CaAg2S2 (P-3m1) | DFT (r2SCAN) | a-axis lattice constant: 4.175 angstrom | unit cell dimension c: 6.863 angstrom
Pd3In (P6_3/mmc), (0001) slab, 20.4 Å thick layer | rev-vdW-DF2 | computed band gap: 0.00 eV
Cr5Ir (P4/mmm), Fe substituting for Ir, 1 in 4 | DFT (PBEsol) | density of states within about 0.4 eV of the Fermi energy: 1.059 states/eV per atom | spin polarisation of the electronic states near the Fermi level: 3.44 % | net spin magnetic moment per cell: 0.579 μ_B | largest local spin magnetic moment μ_spin: 1.977 μ_B
Li3Tl2Br5 (C2/m), (010) slab, 4.2 Å thick layer | GAM | ionisation energy: 6.36 eV
Ti3Fe8Pt (P3m1) | DFT (PBEsol) | density of states within about 0.4 eV of the Fermi energy: 1.200 states/eV per atom | spin polarisation of the electronic states near the Fermi level: -9.31 % | largest local spin magnetic moment μ_spin: 1.411 μ_B
Ti4VGa3 (I4/mcm) | DFT (PBEsol) | C13: 78.71 GPa | C33: 222.3 GPa | C44: 51.81 GPa | largest local spin magnetic moment μ_spin: 0.270 μ_B | Hill-averaged Poisson ratio: 0.281 | longitudinal wave speed cL in a polycrystal: 6.130 km s⁻¹
Y5S6 (C2/m), (010) slab, 17.3 Å thick layer | DFT (r2SCAN) | density of states within about 0.2 eV of the Fermi energy: 0.388 states/eV per atom
Al3AsSb2 (P63mc), (10-10) surface, 3.7 Å film | DFT (LDA) | surface energy γ: 0.57 J/m²
SrMg8Zn4 (C2/m), V_Mg (q = 0) center (12-fold site), vs. pure elements, 26 atoms/cell | r2SCAN+D3(BJ) | formation enthalpy: 1.17 eV
YbHgSn (P6_3mc), (11-20) slab, 4.8 Å thick layer | DFT (PBEsol) | mean nearest-neighbour distance: 3.036 angstrom | z_max − z_min of the slab's atomic positions: 2.859 angstrom | minimum nearest-neighbour distance: 3.001 angstrom
Sr4Sn2SbP3 (Cm) | DFT (r2SCAN) | electron effective mass: 0.38 m_e
K2FeO6I (Fm-3m) | rVV10 (remark: not the ground state) | largest local spin magnetic moment μ_spin: 3.894 μ_B
TaSiGe (P3_112) | AM05 | computed band gap: 0.00 eV; vs measured: TaSiGe (phase not stated): band gap 0 eV (metallic, no gap)
Ta2CrFe3 (R-3m), neutral Fe-on-Cr antisite, 24-atom cell, from the pure elements | PET-OMat-S (machine-learned potential) | formation enthalpy: -0.01 eV
BaMg5Pt2 (Immm), (010) slab, 8.2 Å thick layer | DFT (r2SCAN) | surface energy γ: 0.76 J/m²
HfVGa (P4/nmm), (100) slab, 9.2 Å thick layer | r2SCAN-L (remark: doubtful: it includes the strain energy of another functional's geometry) | surface energy γ: 2.29 J/m²
MgGa3 (Pm-3m), neutral Ga interstitial, 32-atom cell | SCAN (remark: doubtful) | density of states within about 0.4 eV of the Fermi energy: 0.349 states/eV per atom
InAl5N5P (P3m1), P_Al (q = 0) center (site 5 of 5), calculated in a cell of 48 atoms | MS-PBEl | density of states within about 0.4 eV of the Fermi energy: 0.057 states/eV per atom
Mg14MnGa (P-6m2), neutral N interstitial, 48-atom cell, from the pure elements | MACE-MPA-0 (machine-learned potential) | formation enthalpy: -1.42 eV
Zr2TiRuN4 (P2_1/m), V_N (q = 0) center (next to 3 Ti and 3 Zr), calculated in a cell of 32 atoms | DFT (r2SCAN) | density of states within about 0.4 eV of the Fermi energy: 0.301 states/eV per atom
CaCuO2 (P4/mmm), W_Ca center, 1 of 8 replaced | DFT (r2SCAN) | a-axis lattice constant: 3.861 angstrom | unit cell dimension c: 3.101 angstrom | doped-site bond distance d_avg, averaged over the 8 nearest neighbours: 2.154 angstrom | relative change in volume per atom: -0.566 %
MnFe (P-6m2), Al_Fe center, 1 of 18 replaced | hybrid DFT (HSE06) | density of states within about 0.4 eV of the Fermi energy: 0.743 states/eV per atom
Al2PAs (C222), Sb_As center (site 2 of 2), 1 of 18 replaced | DFT (LDA) | computed widest gap in the density of states around EF: 1.351 eV | computed gap between the highest occupied and lowest unoccupied levels: 1.351 eV
LiBaP (P63/mmc), (11-20) surface, 9.0 Å film | HSEsol | electron affinity χ: 1.85 eV